{"formula": "amorphous InGaZnO4 cooled from the melt at 3 K/ps", "case": "Ga atom (bonded to 4 O; 2.37 Å from the defect) at interstitial H (charge -1; as a hydroxyl; nearest metals Ga at 2.4 Å, Zn at 2.5 Å, Zn at 2.9 Å, Zn at 2.9 Å and Ga at 3.1 Å)", "xc": "LAK on r2SCAN geometries", "remark": "such values missed their lab check; a learned potential made the glass; metals trap two of the electrons, and in HSE06 such forms are almost never as stable as charge +1", "⁷¹Ga quadrupole coupling constant (C_Q) [MHz]": -17.0}